Simulation summary

We ran PBE on the (111) surface of δ-TiH2 (Fm-3m) (12.8 Å film) and found that its specific surface energy is 1.3 J/m².

When an orthorhombic PtNiGe2(100) slab (No. 31) (d_slab = 3.6 Å) is calculated with LDA, the specific surface energy is 1.3 J/m².